Calculated properties

InGaZnO4 (amorphous, low density, 5.24 g/cm³), Zn atom (neighbours O at 1.84, 1.86, 2.07 and 2.13 Å; nearest metal Zn at 3.13 Å; 2.41 Å from the defect) at interstitial H (charge +1; as a hydroxyl; nearest metals Zn at 2.4 Å, Zn at 2.5 Å, In at 2.7 Å, Ga at 3.5 Å and In at 3.6 Å); r²SCAN ΔSCF (remark: not checked against measurements; a learned potential made the glass; without the cell's charged background, about 0.2 eV higher per unit of positive charge); core-level Zn 2p binding-energy shift (relative to its element's mean in the defect-free film) -0.06 eV
a-InZnO (In:Zn = 1:3), nearest metal to an H on metal at an O vacancy holding two H (charge 0); HSE06 ΔSCF on r²SCAN geometries (remark: not checked against measurements; a learned potential made the glass; some sites include a lasting rearrangement of the glass); core-level Zn 2p binding-energy shift (relative to its element's mean in the defect-free film, mean over 7 sites where that is Zn) 0.18 eV; core-level Zn 2p binding-energy shift (relative to its element's mean in the defect-free film, lowest of 7 sites where that is Zn) -0.04 eV; core-level Zn 2p binding-energy shift (relative to its element's mean in the defect-free film, highest of 7 sites where that is Zn) 0.34 eV; scatter (1σ) of the core-level Zn 2p binding-energy shift (over 7 sites where that is Zn) 0.13 eV